* 8H-ZnS (space group P63mc), Ru substituting for Zn (site 2 of 4), 1 in 24: DFT (PBEsol) calculated gap between filled and empty levels 0.000 eV
* Mg₃BN₃ (space group P4/mmm), In-for-B substitution (In_B), 1 out of 8: HSE06 hybrid DFT calculated gap between filled and empty levels 1.123 eV
* In2GaAl3Sb6 (space group P-4m2), neutral Sb vacancy (site 3 of 3), 24-atom cell: AM05 calculated gap between filled and empty levels 0.000 eV
* ordered Cd₀.₆₂₅Hg₀.₃₇₅Te (space group Cm), Al-for-Hg substitution (Al_Hg) (site 1 of 3), 1 out of 6: DFT (PBEsol) calculated gap between filled and empty levels 0.000 eV
* HgTe (space group F4̄3m), Zr-for-Hg substitution (Zr_Hg), 1 out of 16: r2SCAN meta-GGA (remark: doubtful: the moment doesn't fit the electron count, so bands are partly filled on this k-mesh) calculated gap between filled and empty levels 0.000 eV
* Ga₂Al₂NP₃ (space group P1), neutral antisite Ga on the P sublattice (Ga_P) (site 3 of 3), 32 atoms/cell: DFT (PBEsol) calculated gap between filled and empty levels 0.000 eV
* Ta₂Nb₄VN₇ (space group P6̄m2), Hf-for-Ta substitution (Hf_Ta), with 16.7% hafnium: r2SCANh calculated gap between filled and empty levels 0.000 eV
* 9R-BaSiO₃, Ni-for-Si substitution (Ni_Si) (site 1 of 2), with 16.7% nickel: r2SCAN meta-GGA calculated gap between filled and empty levels 1.808 eV
* chalcopyrite CuAlTe₂, Re-for-Al substitution (Re_Al), 1 out of 8: DFT-LDA calculated gap between filled and empty levels 0.121 eV
* Nb₂O₅ (space group C2/m), Cr-for-Nb substitution (Cr_Nb), 1 out of 8: WC calculated gap between filled and empty levels 0.884 eV
* Ga₆NP₅ (space group P3m1), neutral P vacancy (V_P) (site 5 of 5), 48 atoms/cell: PBEsol+D3(BJ) calculated gap between filled and empty levels 0.000 eV
* Hg₅Zn₂Te₇ (space group F222): WC calculated gap between filled and empty levels 0.132 eV
* In₄Al₃As₆Sb (space group Cm), neutral As vacancy (V_As) (site 3 of 6), 42 atoms/cell: r2SCAN+rVV10 (remark: doubtful: the moment doesn't fit the electron count, so bands are partly filled on this k-mesh) calculated gap between filled and empty levels 0.000 eV
* In₅GaP₅Sb (space group Pmm2), Si-for-P substitution (Si_P) (site 3 of 5), 1 out of 20: DD-PBE0 calculated gap between filled and empty levels 0.000 eV, largest spin moment on one atom 0.117 μB
* TaTe₂, Bi-for-Ta substitution (Bi_Ta) in a sheet, 1 out of 12: r2SCAN+D3(BJ)-ATM calculated gap between filled and empty levels 0.000 eV
* LaAsS (space group Pnma): N12 calculated gap between filled and empty levels 0.037 eV
* Ge₁₁Si (space group C2), Sn-for-Ge substitution (Sn_Ge) (site 4 of 8), 1 out of 33: DFT (PBEsol) calculated gap between filled and empty levels 0.016 eV
* CoAsO₄ (space group Pnc2), Sn-for-As substitution (Sn_As), 1 out of 4: HSE06 hybrid DFT calculated gap between filled and empty levels 1.767 eV, net spin moment of the cell 1 μB, largest spin moment on one atom 0.829 μB
* SnPt₃S₄Se₄ (space group Cm): DFT-LDA calculated gap between filled and empty levels 0.141 eV
* Ag₅SbS₄ (space group Cmc2₁), Mg-for-Sb substitution (Mg_Sb), 1 out of 4: HSE06 hybrid DFT (remark: doubtful: a missing or small moment may come from starting with too little spin, or none) calculated gap between filled and empty levels 0.000 eV
* ordered In₀.₃₇₅Ga₀.₁₂₅Al₀.₅P (space group Pm), neutral P vacancy (V_P) (site 2 of 8), 32 atoms/cell: r2SCAN meta-GGA (remark: doubtful: the moment doesn't fit the electron count, so bands are partly filled on this k-mesh) calculated gap between filled and empty levels 0.000 eV
* ordered YSc₁.₅In₀.₅N₃ (space group P2/m), As-for-N substitution (As_N) (next to 4 Sc and 2 Y), 1 out of 12: DFT (PBEsol) calculated gap between filled and empty levels 0.025 eV
* Cu₂ZnIn₂S₅ (space group P1): AM05 calculated gap between filled and empty levels 0.060 eV
* Pb₃Sn₂S₅ (space group Immm): DFT-LDA calculated gap between filled and empty levels 0.106 eV